In2PAs (P-4m2) by PBE+D3 => ΔE (vs. Pca21 phase) -92.04 meV/atom
rutile-type O₂Zr by SevenNet-0 (machine-learned potential) => ΔE (vs. Pca21 phase) 19.61 meV/atom
monoclinic HfO₂ (P2₁/c, No. 14) by DFT (PBE) => ΔE (vs. Pca21 phase) -26.57 meV/atom
Se₂Zr (P6₃/mmc, No. 194) by PBE+D3(BJ) => ΔE (vs. Pca21 phase) 50.04 meV/atom